First-principles data

1. In<sub>2</sub>Ga<sub>2</sub>AsSc<sub>3</sub>N<sub>8</sub> (space group #6): DFT (PBEsol) cell volume per atom 13.6 A^3/atom
2. rutile HfO2 (space group P42/mnm): DFT-LDA (remark: doubtful: it includes the strain energy of another functional's geometry) formation enthalpy -3.81 eV per atom [expt.: HfO2 (monoclinic, P21/c): formation enthalpy -1144.7 kJ/mol, or -3.9547 eV/atom (298 K)]
3. VW(010) (space group #65), slab thickness = 8.8 Å: SevenNet-0 (machine-learned potential) E<sub>surf</sub> 3.69 J/m2
4. MnNiP (space group P-62m): DFT (PBE) density of states N(E) averaged over approximately E<sub>F</sub> ± 0.4 eV 0.633 states/eV per atom, spin polarization near the Fermi level -48.27 %, largest on-site spin moment 2.295 Bohr magnetons